- amorphous In-Ga-Zn-O (In:Ga:Zn = 1:1:4), O atom (of a hydroxyl; neighbours Zn at 2.06 Å (which has 3 O), In at 2.27 Å (6 O), In at 2.34 Å (6 O); H at 0.968 Å; 0.97 Å from the defect) at interstitial H (charge -1; as a hydroxyl; nearest metals Zn at 2.3 Å, In at 2.6 Å, Ga at 2.7 Å, In at 2.8 Å and Ga at 2.8 Å): HSE06 ΔSCF on r2SCAN geometries (remark: a learned potential made the glass; it may ionize in a larger cell; metals trap two of the electrons, and in HSE06 such forms are almost never as stable as charge +1; without the cell's charged background, about 0.2 eV higher per unit of positive charge) oxygen 1s core-level binding energy minus its mean value in the film without defects 1.46 eV
- SiH3SiH2* decomposition to SiH3* + SiH2* on an Si-terminated IrSi(011) slab with axes labelled so that b < a < c: rev-vdW-DF2 (remark: this method missed its lab check; an adsorbate has partly split; further bonds break past the saddle) Ea from the adsorbed reactant 0.67 eV
- rhombohedral LaAlO3 in R-3c, vacancy of La next to a vacancy of O, in its lowest form at each charge: HSE06 hybrid DFT (remark: rough, as the host's stress is far from linear; not checked against measurements) defect relaxation volume for q = 0 -0.7 Å³
- Ga1 Sb1 in F-43m, (110) antiphase boundary, p = 10×10²⁰ cm⁻³: r2SCAN meta-GGA dilatation normal to the fault plane 0.019 Å
- Al(C2H5)2(a) → Al(C2H5)(a) + C2H5(a) at the Al-terminated RuAl(100) surface: r2SCAN+rVV10//rev-vdW-DF2 (remark: this method puts whole depositions too far uphill) ΔEr (each adsorbed species calculated separately) 0.53 eV
- SiCO glass without hydrogen (carbon content 9 at.%, represented by Si42C10O64), reaction Si-O + H2O → Si-OH + H-O of one molecule with one Si-O bond, attack at the Si of one SiO4 unit, 1.63 Å bond taken as typical, leaving O shared by 2 Si with a bridging angle of 134°: transition-state theory on r2SCAN+rVV10 (remark: not checked against measurements; the glass is a bond-switching model; the attacked bond doesn't fully break; no tunnelling or back reaction) log10 of the attempt frequency in s⁻¹ at 25 °C, including the zero-point energy factor 14.6, log10(k/s⁻¹) at 400 °C, with the molecule already next to the bond 2.7, log₁₀ of the pseudo-first-order rate constant per bond in s⁻¹, in equilibrium with gas at 1 bar and 400 °C -4.3, log10 of the attempt frequency in s⁻¹ at 400 °C, including the zero-point energy factor 13.5, log10(k/s⁻¹) at 900 °C, with the molecule already next to the bond 6.9, log₁₀ of the pseudo-first-order rate constant per bond in s⁻¹, in equilibrium with gas at 1 bar and 900 °C -0.2
- pair of neutral Sr atoms in vacuum, lowest electronic state found, relative to the separated-atom limit: scalar-relativistic PBE0 (remark: not checked against measurements) energy relative to the separated atoms at R = 0.3 Å 9118.8 eV, energy relative to the separated atoms at R = 0.35 Å 6093.4 eV, energy relative to the separated atoms at R = 0.4 Å 4249.0 eV, energy relative to the separated atoms at R = 0.45 Å 3100.5 eV, energy relative to the separated atoms at R = 0.5 Å 2264.2 eV, energy relative to the separated atoms at R = 0.6 Å 1222.1 eV
- freestanding HfO2 membrane with (101) faces and 10 cation layers, derived from the tetragonal P42/nmc polymorph, indices in the a, b, c = 3.6, 3.6, 5.2 Å setting, adsorbate-free: r2SCAN+rVV10 (remark: not checked against measurements) average bond length in cation layer 1 from the surface (averaged over both surfaces) 2.154 Å, average bond length in cation layer 2 from the surface (averaged over both surfaces) 2.148 Å, average bond length in cation layer 3 from the surface (averaged over both surfaces) 2.147 Å, average bond length in cation layer 4 from the surface (averaged over both surfaces) 2.144 Å, average bond length in cation layer 5 from the surface (averaged over both surfaces) 2.143 Å
- interstitial O in a-InGaZnO4 cooled at a rate of 3 K ps⁻¹: DD-PBE0 (remark: a learned potential made the glass; not checked against measurements, and a related check on crystals missed) standard deviation of the (0/-2) charge transition level over sites 0.18 eV, standard deviation of ε(0/-2) − E_VBM across sites 0.16 eV
- gaseous Ru(Si(OH)3)2(C6H6): ωB97X-D3(BJ) μ 1.91 D
- gaseous MoSCl2, name: dichlorosulfidomolybdenum: ωB97X-D3(BJ) harmonic frequency 1 of 6 (lowest to highest) 84 cm-1, harmonic frequency 2 of 6 (lowest to highest) 105 cm-1, harmonic frequency 3 of 6 (lowest to highest) 123 cm-1, harmonic frequency 4 of 6 (lowest to highest) 396 cm-1, harmonic frequency 5 of 6 (lowest to highest) 447 cm-1, harmonic frequency 6 of 6 (lowest to highest) 620 cm-1
- Si0.5Ge0.5(100) (2×1) reconstruction with one H on each atom of the dimers, etch step (*Ge)2(*SiH)GeH + H(g) → (*Ge)2GeH2 + *SiH• (H• breaking the Ge-Si dimer bond, from the Ge side), 1.22 nm² surface cell: r2SCAN+rVV10 (remark: this method missed its lab check on barriers; no saddle was found; one random arrangement of the alloy; semilocal DFT tends to lower or remove radicals' barriers) transition-state energy relative to the initial state of the path 0.00 eV
- H-covered Si(001)-2×1, with one P atom just under the site, reaction SiCl2(g) + H* → SiHCl2* (insertion in a surface bond) at a surface Si atom, 2.36 nm² cell: transition-state theory on RPBE//r2SCAN+rVV10 (remark: not checked against measurements; a barrierless path may exist; its electronic state is in doubt; other bonds change too) decadic logarithm of the rate per available site in 1/s, from the gas phase over the barrier, at 1 Torr and 400 °C 0.4, decadic logarithm of the rate per available site in 1/s, from the gas phase over the barrier, at 1 Torr and 600 °C 0.7, decadic logarithm of the rate per available site in 1/s, from the gas phase over the barrier, at 1 Torr and 800 °C 1.0, decadic logarithm of the rate per available site in 1/s, from the gas phase over the barrier, at 1 Torr and 1000 °C 1.2
- exchange reaction HfF4(g) + Al(C2H5)3(g) → Hf(C2H5)F3(g) + Al(C2H5)2F(g): PW6B95-D3(BJ)//ωB97X-D3(BJ) (remark: not checked against measurements; one step's saddle wasn't found in DFT) relative enthalpy ΔH of the singlet TS in step 2 of 2 at 298 K (separated reactants as zero) -54.5 kJ/mol
- Zr(NMe2)4 adsorbed on amorphous SiO2 with 4.1 Si-CH3 per nm², associative (non-dissociative) adsorption at 0.69 nm⁻²: HSE06-D3//r2SCAN+rVV10 (remark: not checked against measurements; one small patch, and a learned potential made the glass) E_slab+ads − E_slab − E_ads,free -0.96 eV
- bare Ru(0001) slab, reaction Ti(NMe2)4 → C8H23N4Ti* + H* (by C-H scission; Ti(NMe2)4 = tetrakis(dimethylamido)titanium) at a full inhibitor layer of bis(dimethylamino)dimethylsilane (bound by SiMe2(NMe2)2 → SiC6H17N2* + ½ H2; 1.9 per nm²), less one molecule per cell,, 1.57 nm² supercell: r2SCAN+rVV10 TS bond length of the reacting C–H pair 1.57 Å, TS bond length of the reacting H–Ru pair 2.12 Å, TS bond length of the reacting C–Ru pair 2.42 Å